{"formula": "orthorhombic Ba3ScP3", "sg": "Pnma, orthorhombic", "xc": "r2SCAN+rVV10", "principal component of the electric field gradient at the scandium site [×10²¹ V/m²]": 0.97, "η of the EFG at Sc": 0.46, "magnitude of the Sc quadrupole coupling constant [MHz]": 5.14, "highest Sc NQR frequency [MHz]": 1.08}
{"formula": "monoclinic Ba6Te3SeBr2", "sg": "C2/m, monoclinic", "xc": "r2SCAN+rVV10", "principal component of the electric field gradient at the selenium site [×10²¹ V/m²]": -2.61, "η of the EFG at Se": 0.10, "principal component of the electric field gradient at the bromine site [×10²¹ V/m²]": -2.61, "η of the EFG at Br": 0.02, "magnitude of the Br quadrupole coupling constant [MHz]": 19.5, "highest Br NQR frequency [MHz]": 9.74}
{"formula": "orthorhombic V2Ni3Ru", "sg": "Cmmm, orthorhombic", "xc": "r2SCAN meta-GGA", "principal component of the electric field gradient at the vanadium site [×10²¹ V/m²]": 1.11, "η of the EFG at V": 0.87, "magnitude of the V quadrupole coupling constant [MHz]": 1.39, "highest V NQR frequency [MHz]": 0.274, "principal component of the electric field gradient at the ruthenium site [×10²¹ V/m²]": -4.96, "η of the EFG at Ru": 0.06}
{"formula": "YZnInTe3", "sg": "P21/m", "xc": "r2SCAN+rVV10", "principal component of the electric field gradient at the yttrium site [×10²¹ V/m²]": 1.59, "η of the EFG at Y": 0.67, "principal component of the electric field gradient at the zinc site [×10²¹ V/m²]": -0.72, "η of the EFG at Zn": 0.97, "magnitude of the Zn quadrupole coupling constant [MHz]": 2.13, "highest Zn NQR frequency [MHz]": 0.567}
{"formula": "triclinic Li3VO4·8H2O", "sg": "P1, triclinic", "xc": "r2SCAN+rVV10", "principal component of the electric field gradient at the vanadium site [×10²¹ V/m²]": -1.12, "η of the EFG at V": 0.29, "magnitude of the V quadrupole coupling constant [MHz]": 1.41, "highest V NQR frequency [MHz]": 0.300}
{"formula": "hexagonal SrPd4In6", "sg": "P-6m2, hexagonal", "xc": "r2SCAN meta-GGA", "principal component of the electric field gradient at the strontium site [×10²¹ V/m²]": -2.82, "η of the EFG at Sr": 0.00, "magnitude of the Sr quadrupole coupling constant [MHz]": 20.8, "highest Sr NQR frequency [MHz]": 3.47}
{"formula": "orthorhombic NbBr2F2", "sg": "Immm, orthorhombic", "xc": "r2SCAN+rVV10", "principal component of the electric field gradient at the niobium site [×10²¹ V/m²]": -14.2, "η of the EFG at Nb": 0.13, "magnitude of the Nb quadrupole coupling constant [MHz]": 110, "highest Nb NQR frequency [MHz]": 18.3, "principal component of the electric field gradient at the fluorine site [×10²¹ V/m²]": 0.77, "η of the EFG at F": 0.05}
{"formula": "orthorhombic Y2InBi", "sg": "Cmcm, orthorhombic", "xc": "r2SCAN+rVV10", "principal component of the electric field gradient at the indium site [×10²¹ V/m²]": -9.54, "η of the EFG at In": 0.57, "magnitude of the In quadrupole coupling constant [MHz]": 178, "highest In NQR frequency [MHz]": 28.9, "principal component of the electric field gradient at the bismuth site [×10²¹ V/m²]": -9.83, "η of the EFG at Bi": 0.24}
{"formula": "tetragonal ZrMn4Si2", "sg": "P4_2/mnm, tetragonal", "xc": "r2SCAN meta-GGA", "principal component of the electric field gradient at the zirconium site [×10²¹ V/m²]": -2.92, "η of the EFG at Zr": 0.17, "magnitude of the Zr quadrupole coupling constant [MHz]": 12.4, "highest Zr NQR frequency [MHz]": 3.71, "principal component of the electric field gradient at the manganese site [×10²¹ V/m²]": -2.88, "η of the EFG at Mn": 0.20}
{"formula": "orthorhombic TaPd8Al2", "sg": "Immm, orthorhombic", "xc": "r2SCAN meta-GGA", "principal component of the electric field gradient at the tantalum site [×10²¹ V/m²]": -2.48, "η of the EFG at Ta": 0.63, "magnitude of the Ta quadrupole coupling constant [MHz]": 190, "highest Ta NQR frequency [MHz]": 38.9, "principal component of the electric field gradient at the aluminum site [×10²¹ V/m²]": 1.06, "η of the EFG at Al": 0.51}
{"formula": "tetragonal YCu2AlSi", "sg": "I4mm, tetragonal", "xc": "r2SCAN meta-GGA", "principal component of the electric field gradient at the yttrium site [×10²¹ V/m²]": 1.89, "η of the EFG at Y": 0.00, "principal component of the electric field gradient at the copper site [×10²¹ V/m²]": 1.65, "η of the EFG at Cu": 0.26, "magnitude of the Cu quadrupole coupling constant [MHz]": 8.76, "highest Cu NQR frequency [MHz]": 4.43}
{"formula": "FeNiRh2", "sg": "I4/mmm", "xc": "r2SCAN meta-GGA", "principal component of the electric field gradient at the iron site [×10²¹ V/m²]": -1.94, "η of the EFG at Fe": 0.11, "principal component of the electric field gradient at the nickel site [×10²¹ V/m²]": -2.23, "η of the EFG at Ni": 0.73, "magnitude of the Ni quadrupole coupling constant [MHz]": 8.72, "highest Ni NQR frequency [MHz]": 4.73}